DFT results

When rhombohedral Mg₈Ag₆Sn (R3̄, rhombohedral) is calculated with MACE-MPA-0 (machine-learned potential), the shear modulus (Hill average) is 21.16 GPa, the Young's modulus (Hill average) is 55.29 GPa, the elastic constant C11 is 73.93 GPa, the elastic constant C12 is 37.85 GPa, the elastic constant C13 is 27.65 GPa and the elastic constant C33 is 95.35 GPa.
We ran PET-OMat-S (machine-learned potential) on tetragonal MgNiSi (P4/nmm, tetragonal) and found that its shear modulus (Hill average) is 37.08 GPa, its Young's modulus (Hill average) is 97.62 GPa, its elastic constant C11 is 148.4 GPa, its elastic constant C12 is 35.41 GPa, its elastic constant C13 is 71.18 GPa and its elastic constant C33 is 153.7 GPa.
When tetragonal WRu₃SiGe (I4/mmm, tetragonal) is calculated with PET-OMat-S (machine-learned potential), the shear modulus (Hill average) is 106.3 GPa, the Young's modulus (Hill average) is 279.4 GPa, the highest zone-centre vibration of the computed cell is 331.6 cm⁻¹, the energy of mixing from WRu3Si2 and WRu3Ge2 in the P4/mmm structure is 16.74 meV/atom, the Poisson's ratio (Hill average) is 0.315 and the longitudinal speed of sound in a polycrystal is 5.778 km/s.
We ran PET-OMAD-S (machine-learned potential) on orthorhombic Pt₅Sn (Cmmm, orthorhombic) and found that its shear modulus (Hill average) is 49.24 GPa, its Young's modulus (Hill average) is 137.8 GPa, its Poisson's ratio (Hill average) is 0.400, its longitudinal speed of sound in a polycrystal is 3.909 km/s, its transverse speed of sound in a polycrystal is 1.597 km/s and its elastic Debye temperature is 215.0 K.
When triclinic ZnGa₂S₂Se₂ (P1, triclinic) is calculated with PET-OMat-S (machine-learned potential), the shear modulus (Hill average) is 26.54 GPa, the Young's modulus (Hill average) is 65.16 GPa, the highest zone-centre vibration of the computed cell is 323.5 cm⁻¹, the Poisson's ratio (Hill average) is 0.228, the longitudinal speed of sound in a polycrystal is 4.168 km/s and the transverse speed of sound in a polycrystal is 2.475 km/s.
When rhombohedral SrCa₂MgAu₄ (R3̄m, rhombohedral) is calculated with PET-OMAD-S (machine-learned potential), the shear modulus (Hill average) is 10.47 GPa, the Young's modulus (Hill average) is 29.22 GPa, the elastic constant C11 is 82.01 GPa, the elastic constant C12 is 44.74 GPa, the elastic constant C13 is 33.65 GPa and the elastic constant C33 is 50.03 GPa.
When orthorhombic La₂PtN₂ (Fmmm, orthorhombic) is calculated with SevenNet-l3i5 (machine-learned potential), the shear modulus (Hill average) is 37.18 GPa, the Young's modulus (Hill average) is 100.3 GPa, the elastic constant C11 is 161.8 GPa, the elastic constant C12 is 87.86 GPa, the elastic constant C13 is 62.13 GPa and the elastic constant C33 is 260.3 GPa.
When orthorhombic Ni₃Fe₄Cu (Cmmm, orthorhombic) is calculated with PET-OMat-S (machine-learned potential), the shear modulus (Hill average) is 78.66 GPa, the Young's modulus (Hill average) is 204.6 GPa, the highest zone-centre vibration of the computed cell is 279.8 cm⁻¹, the energy of mixing from Ni3Cu5 and Ni3Fe5 in the Cmmm structure is -12.37 meV/atom, the Poisson's ratio (Hill average) is 0.300 and the longitudinal speed of sound in a polycrystal is 5.704 km/s.
We ran MACE-MPA-0 (machine-learned potential) on tetragonal CdS (P4₂/mnm, tetragonal) and found that its shear modulus (Hill average) is 14.22 GPa, its Young's modulus (Hill average) is 38.95 GPa, its elastic constant C11 is 63.02 GPa, its elastic constant C12 is 38.58 GPa, its elastic constant C13 is 42.49 GPa and its elastic constant C33 is 81.15 GPa. Experimentally, CdS (P63mc) has a shear modulus of 15 GPa and a Young's modulus of 45 GPa.
When antiperovskite Sr₃SnO (Pm3̄m, cubic) is calculated with MACE-MPA-0 (machine-learned potential), the shear modulus (Hill average) is 36.87 GPa, the Young's modulus (Hill average) is 87.45 GPa, the elastic constant C11 is 87.52 GPa, the elastic constant C12 is 25.88 GPa, the elastic constant C44 is 41.56 GPa and the Poisson's ratio (Hill average) is 0.186.
When HfZr2AuN (P4/mmm) is calculated with PET-OMat-S (machine-learned potential), the shear modulus (Hill average) is 67.73 GPa, the Young's modulus (Hill average) is 178.6 GPa, the energy of mixing from Hf3AuN and Zr3AuN in the Pm-3m structure is -1.978 meV/atom, the Poisson's ratio (Hill average) is 0.319, the longitudinal speed of sound in a polycrystal is 4.840 km/s and the transverse speed of sound in a polycrystal is 2.498 km/s.
When tetragonal SrAgAl₃Ga₃ (P4mm, tetragonal) is calculated with PET-OMAD-S (machine-learned potential), the shear modulus (Hill average) is 19.55 GPa, the Young's modulus (Hill average) is 52.99 GPa, the highest zone-centre vibration of the computed cell is 316.8 cm⁻¹, the energy of mixing from SrAgAl6 and SrAgGa6 in the P4/mmm structure is -22.97 meV/atom, the Poisson's ratio (Hill average) is 0.355 and the longitudinal speed of sound in a polycrystal is 4.153 km/s.
When W4Se5Te3 (P3m1) is calculated with rev-vdW-DF2, the shear modulus (Hill average) is 35.71 GPa, the Young's modulus (Hill average) is 85.37 GPa, the elastic constant C11 is 168.7 GPa, the elastic constant C12 is 31.40 GPa and the elastic constant C13 is 11.55 GPa.
When orthorhombic MgCu₂SiS₂Se₂ (Fmm2, orthorhombic) is calculated with HSE, the shear modulus (Hill average) is 27.92 GPa, the Young's modulus (Hill average) is 73.85 GPa, the Poisson's ratio (Hill average) is 0.323, the longitudinal speed of sound in a polycrystal is 5.109 km/s, the transverse speed of sound in a polycrystal is 2.615 km/s and the elastic Debye temperature is 319.1 K.
When TaNbSn4 (I422) is calculated with PET-OMat-S (machine-learned potential), the shear modulus (Hill average) is 46.96 GPa, the Young's modulus (Hill average) is 119.5 GPa, the energy of mixing from TaSn2 and NbSn2 in the I4/mcm structure is 2.440 meV/atom, the Poisson's ratio (Hill average) is 0.272, the longitudinal speed of sound in a polycrystal is 4.071 km/s and the transverse speed of sound in a polycrystal is 2.279 km/s.
When rhombohedral YHBrI (R3m, rhombohedral) is calculated with PET-OMat-S+D3(BJ) (machine-learned potential), the shear modulus (Hill average) is 17.91 GPa, the Young's modulus (Hill average) is 44.93 GPa, the elastic constant C11 is 97.93 GPa, the elastic constant C12 is 22.03 GPa, the elastic constant C13 is 5.76 GPa and the elastic constant C33 is 41.38 GPa.
We ran GGA-PBEsol on tetragonal ordered HgS₀.₄Te₀.₆ (I4̄m2, tetragonal) and found that its shear modulus (Hill average) is 12.98 GPa, its Young's modulus (Hill average) is 35.70 GPa, its elastic constant C11 is 73.43 GPa, its elastic constant C12 is 28.98 GPa, its elastic constant C13 is 42.06 GPa and its elastic constant C33 is 56.76 GPa.
We ran rVV10 on trigonal In₅GaSe₃S₃ (P3m1, trigonal) and found that its shear modulus (Hill average) is 15.56 GPa, its Young's modulus (Hill average) is 39.85 GPa, its elastic constant C11 is 69.71 GPa, its elastic constant C12 is 22.88 GPa and its elastic constant C13 is 15.37 GPa.
When HfSnO4 (Cmmm) is calculated with HISS, the shear modulus (Hill average) is 112.9 GPa, the Young's modulus (Hill average) is 292.2 GPa, the Poisson's ratio (Hill average) is 0.294, the longitudinal speed of sound in a polycrystal is 6.856 km/s, the transverse speed of sound in a polycrystal is 3.705 km/s and the elastic Debye temperature is 535.5 K.
When Cs2K2CdP2 (R-3m) is calculated with SevenNet-0 (machine-learned potential), the shear modulus (Hill average) is 5.17 GPa, the Young's modulus (Hill average) is 13.51 GPa, the elastic constant C11 is 18.15 GPa, the elastic constant C12 is 7.10 GPa, the elastic constant C13 is 8.88 GPa and the elastic constant C33 is 19.15 GPa.
When rhombohedral Sr₂AuP (R3m, rhombohedral) is calculated with PET-OMat-S (machine-learned potential), the shear modulus (Hill average) is 14.66 GPa, the Young's modulus (Hill average) is 37.27 GPa, the Poisson's ratio (Hill average) is 0.271, the longitudinal speed of sound in a polycrystal is 3.004 km/s, the transverse speed of sound in a polycrystal is 1.684 km/s and the elastic Debye temperature is 175.1 K.
We ran MACE-MPA-0 (machine-learned potential) on orthorhombic GaTaO₄ (Pbcn, orthorhombic) and found that its shear modulus (Hill average) is 107.6 GPa, its Young's modulus (Hill average) is 276.9 GPa, its Poisson's ratio (Hill average) is 0.287, its longitudinal speed of sound in a polycrystal is 6.711 km/s, its transverse speed of sound in a polycrystal is 3.667 km/s and its elastic Debye temperature is 549.3 K.
We ran EAM (force field) on Fe3Pd5 (Cmmm) and found that its shear modulus (Hill average) is 56.95 GPa, its Young's modulus (Hill average) is 155.2 GPa, its Poisson's ratio (Hill average) is 0.362, its longitudinal speed of sound in a polycrystal is 4.983 km/s, its transverse speed of sound in a polycrystal is 2.316 km/s and its elastic Debye temperature is 324.7 K.
When tetragonal MgBeSn₂As₄ (I4̄, tetragonal) is calculated with MACE-MPA-0 (machine-learned potential), the shear modulus (Hill average) is 23.53 GPa, the Young's modulus (Hill average) is 62.31 GPa, the elastic constant C11 is 75.76 GPa, the elastic constant C12 is 48.12 GPa, the elastic constant C13 is 50.11 GPa and the elastic constant C33 is 84.12 GPa.